We ran WC on RuCuTi₂ (P4/mmm, tetragonal) (remark: doubtful: it includes the strain energy of another functional's geometry) and found that its formation energy is -0.40 eV atom⁻¹.
We ran GGA-PBEsol on PtCu (P6̄m2, hexagonal) and found that its formation energy is -0.13 eV atom⁻¹.
When hexagonal vanadium diboride is calculated with r²SCAN, the formation energy is -0.78 eV atom⁻¹. Experimentally, it has a formation enthalpy of -203.67 kJ/mol (298 K).
We ran WC on Zr₂TiN₃ (P3̄m1, trigonal) and found that its formation energy is -2.16 eV atom⁻¹.